Computed values

r²SCAN+rVV10 run on RbCaF₃ (110) deposited on CaF₂ (110) finished: work of separation = 0.784 J m⁻², shortest interatomic distance across the interface = 2.25 angstrom, dipole potential step across the interface = 1.15 eV